At the RPBE on r2SCAN geometries level, Co hopping between interstitial positions in cubic ruthenium monosilicide (RuSi) in #221 (remark: not checked against measurements) shows an E_m (3D) of 0.25 eV and a highest saddle-point energy along the Co diffusion path relative to bulk Co of 5.47 eV.
At the r2SCAN molecular dynamics level, the recoil ejection of O from the surface of WO3(001) (monoclinic, clean surface) (PKA: outermost O with 1 O–W bond to the surface, E_PKA = 8.301 eV, direction: outward normal, cell: 1.08 nm², temperature: 0 K, one trajectory) shows a kinetic energy of O along the surface normal at t = 5.83 fs of 4.95 eV, a kinetic energy of O along the surface normal at t = 14.12 fs of 2.21 eV, a kinetic energy of O along the surface normal at t = 26.5 fs of 0.96 eV and a kinetic energy of O along the surface normal at t = 43.75 fs of 0.52 eV.
At the RPBE on r2SCAN geometries level, Sb solute in hexagonal rhenium (Re) in #194 (remark: the same calculation in r2SCAN missed its lab check on differences between solutes) shows an equilibrium E_a for diffusion via vacancies, from the ground-state site of 4.46 eV.
At the rev-vdW-DF2 level, Pt(111) with adsorbed cyclo-CH2CH2CH2CH2CH2CH2CH2CH (remark: this method missed its lab check) shows a formation energy relative to CH4(g) and H2(g) of 5.02 eV.
At the r2SCAN level, a Ga atom (neighbours O at 1.86, 1.89, 1.97 and 2.16 Å; H at 1.65 Å; nearest metal In at 2.90 Å; 1.65 Å from the defect) at an O vacancy holding two H (charge 0; as two H on metals; the missing O was bonded to 2 In and 2 Ga; nearest metals Ga at 2.2 Å, Ga at 2.2 Å, In at 2.3 Å, In at 2.8 Å and In at 3.4 Å) in indium gallium oxide (amorphous, 1 In per 1 Ga) (remark: not checked against measurements; a learned potential made the glass; with the core hole its sign may differ) shows a Ga 1s binding energy shift in the initial-state approximation, relative to the Ga mean in the pristine film of -0.10 eV and a Ga 1s BE shift (initial state only, same atom, defective minus pristine) of 0.03 eV.
According to r2SCAN+rVV10, the reaction H2S(g) → SH* + H* (dissociative adsorption) at the two atoms of one dimer (bare As and bare As) on clean β2(2×4) reconstruction of InAs(001) (top-layer dimer, 2.96 nm² cell) (remark: this method missed its lab check on barriers; the saddle may be that of another motion) has a forward barrier from an intermediate state of 1.42 eV, a transition-state energy relative to the separated reactants of 0.56 eV and a reverse barrier from an intermediate of 0.86 eV.
At the r2SCAN level, an O atom (bonded to 3 In and 1 Zn; 3.88 Å from the defect) at an O vacancy (charge +2; the missing O was bonded to 4 In; nearest metals In at 2.2 Å, In at 2.4 Å, In at 2.5 Å, In at 2.8 Å and Zn at 3.3 Å) in amorphous In-Ga-Zn oxide (In:Ga:Zn = 3:1:1) (remark: not checked against measurements; a learned potential made the glass; includes a lasting rearrangement of the glass; without the cell's charged background, about 0.2 eV higher per unit of positive charge; with the core hole its sign may differ) shows an O 1s binding energy shift in the initial-state approximation, relative to the O mean in the pristine film of 0.17 eV and an O 1s BE shift (initial state only, same atom, defective minus pristine) of 0.22 eV.
At the HSE06 level, N on O's site next to N on O's site in hexagonal La2O3 in P-3m1 (charge +3, spin 1/2, on the O site with 4 La at a mean 2.39 Å and the O site with 4 La at a mean 2.39 Å, about Ci symmetry, nucleus: La with 6 O at 2.34 to 2.71 Å and 1 N at 2.98 Å, 2.98 Å from the atom with the most spin, mean of 2 alike) shows a N↑ − N↓ in the atom's Voronoi cell of 0.000 electrons.
According to r2SCAN ΔSCF, an O atom (neighbours Ga at 1.88 Å (which has 3 O), Ga at 1.92 Å (5 O), Ga at 1.93 Å (5 O); 2.91 Å from the defect) at an O vacancy with one H 2.8 Å away (charge -1; as H on metal; the missing O was bonded to 3 Ga; the metals nearest to the vacant site are Ga at 1.5 Å, Ga at 1.7 Å, Ga at 2.2 Å, Ga at 3.2 Å and Ga at 3.3 Å) in amorphous In-Ga oxide (In:Ga = 1:5) (remark: not checked against measurements; a learned potential made the glass; metals trap two of the electrons, and in HSE06 such forms are almost never as stable as charge +1; without the cell's charged background, about 0.2 eV higher per unit of positive charge) has a ΔBE(O 1s) relative to the O mean in the defect-free film of -0.65 eV.
At the one-shot HSE06 on r2SCAN+rVV10 orbitals and geometries level, a free-standing (211) slab of antipolar orthorhombic (Pbca) HfO2 with 5 cation layers (each surface loses 4 O per 89 Å² cell and gains 2 F per O lost, hkl referred to a 10.0 × 5.2 × 5.0 Å cell) (remark: not checked against measurements; the k-mesh can miss a band edge) shows an electron affinity from the bulk CBM, averaged over both surfaces of 3.02 eV.
At the DD-r2SCAN level, an O vacancy (V_O) in theta-aluminium oxide (O site, CN = 3 (Al), d_avg = 1.79 Å, M = 1 μB (q = +1), 0 μB (q = 0), metastable at q = +1) (remark: one charge is never the lowest (negative U); such values missed their lab check) shows a lattice relaxation energy in charge state +1, starting from the relaxed structure of charge state 0 of 1.60 eV, a Huang–Rhys factor in charge state +1, starting from the geometry of charge state 0 of 29, an effective mode energy in charge state +1, one-dimensional +1/0 configuration coordinate of 47 meV, a lattice relaxation energy in charge state 0, starting from the relaxed structure of charge state +1 of 1.65 eV, a Huang–Rhys factor in charge state 0, starting from the geometry of charge state +1 of 28 and an effective mode energy in charge state 0, one-dimensional +1/0 configuration coordinate of 53 meV.
At the RPBE on r2SCAN+rVV10 geometries level, a shorted MIM capacitor with a wurtzite Al0.86B0.14N(0001) dielectric and Cu(111) electrodes (8 cation layers thick, ordered alloy with minority cations in zigzag chains, fcc Cu strained to match the film, abrupt interfaces, single domain) (remark: the same calculation in r2SCAN+rVV10 missed its lab check; the electrode is strained by up to 6.1%; includes any change in the interface's bonding) shows a switching-induced shift of the electron injection barrier (P away from minus toward the electrode) of 0.56 eV.
According to LAK on r2SCAN geometries, an O atom (bonded to 1 Ga and 2 Zn; 3.01 Å from the defect) at an O vacancy holding one H (charge -1; as H on metal; the missing O was bonded to 1 In and 2 Ga; nearest metals In at 1.7 Å, Ga at 1.9 Å, Ga at 1.9 Å, Ga at 3.2 Å and Ga at 3.6 Å) in amorphous indium gallium zinc oxide with an atomic ratio of In:Ga:Zn = 1:4:1 (remark: such values missed their lab check; a learned potential made the glass; metals trap two of the electrons, and in HSE06 such forms are almost never as stable as charge +1) has a ¹⁷O quadrupole coupling C_Q (eQV_zz/h) of 5.10 MHz.
At the HSE06 on r2SCAN geometries level, GaAlAs2 in the P-4m2 structure with 12.5% Zn occupancy of the Al sublattice (1.4×10²¹ cm⁻³) (ordered alloy, periodically repeated neutral dopants, lattice constants fixed at the undoped r2SCAN values, no SOC) (remark: this method missed its lab check) shows an absorption-edge blueshift of 0.250 eV, a hole optical effective mass of 0.485 m0 and a ħω_p of 1.97 eV.
At the r2SCAN+rVV10 level, GaMe3 adsorbed on InP(100)-(2×2), ending in P dimers with one H each (coverage 0.72 per nm², reacted: split into GaC2H6 (on P) and CH3 (on P), 1 Ga-C bond opened) (remark: not checked against measurements; other products may be lower) shows an energy change on reactive adsorption of the gas-phase molecule (negative if exothermic) of -2.04 eV.
At the ωB97X-D3(BJ) level, the gas-phase reaction Ta(CH3)2(NH2)Cl2 + NH3 → Ta(CH3)(NH2)2Cl2 + CH4 shows a d(Ta-C) for the reacting bond of reactant 1 of 2.16 angstrom, a Mayer bond order of the first reactant's reacting tantalum–carbon bond of 1.08, a Hirshfeld partial charge on the Ta atom of the first reactant of 0.69 e, a d(H–N) of the reacting bond in the second reactant of 1.01 angstrom and a Mayer bond order of the reacting H-N bond in the second reactant of 1.00.